Calculations on Fe3Al5O12 (space group C2/m) with hybrid DFT (HSE06) yield a calculated band-gap energy of 3.66 eV. With DFT (r2SCAN), we obtain for Al3Ru (space group Cmcm, No. 63) a DOS(E_F) of 0.36 per eV per atom. Calculations on BrNpO8P2 (space group P-1, No. 2) with DFT (r2SCAN) yield a total magnetic moment per atom of 0.17 μ_B/atom. Calculations on Br2Cl2CuK2 (space group Cmmm, No. 65) with r²SCAN+rVV10 shifted to the HSE06 gap yield a calculated absorption onset energy minus bandgap of 0.14 eV, a direct optical absorption onset E_onset at 10 μm⁻¹ of 2.56 eV, an optical absorption coefficient for vertical transitions at a wavelength of 589 nm of 0.00 per μm and a η_max of an ideal 0.5 μm thick solar cell (direct transitions only) of 7.0 %.